DFT results

## La2O3(0001) (hexagonal, hydroxylated, 10.0 OH/nm²), surface O atom (bonded to H and 2 La, and to Al of the adsorbate; donating an H bond to O; 0.2 Å above the adsorbate-free surface's top heavy atom) beside the adsorbed product of the step O-H* + AlMe2Cl → O-AlMeCl* + CH4, coverage 0.83 per nm²
r²SCAN ΔSCF on r²SCAN+rVV10 geometries results
remark: its lab check passed, but had no case like this; one of several forms of this termination; the surface is metastable, as it has a lower form; the substrate's O line converged slowly; the product may have lower forms
initial-state part of the O 1s shift (relative to the substrate's own line): 1.60 eV